compound  space group  theory  result
orthorhombic ScMnSr2Se5  Cmc2_1, orthorhombic  r2SCAN+rVV10  Sr 4d projected DOS at the Fermi level (states/eV per Sr atom) 0.027; Mn 3d projected DOS at the Fermi level (states/eV per Mn atom) 0.39; Sc 3d projected DOS at the Fermi level (states/eV per Sc atom) 0.050; Se 4p projected DOS at the Fermi level (states/eV per Se atom) 0.29
rhombohedral CoMnY2  R3m, rhombohedral  r2SCAN+rVV10  elastic tensor component C11 94.6 GPa; elastic tensor component C12 56.8 GPa; elastic tensor component C13 28.2 GPa; elastic tensor component C33 81.9 GPa; elastic tensor component C44 20.3 GPa; elastic tensor component C14 6.5 GPa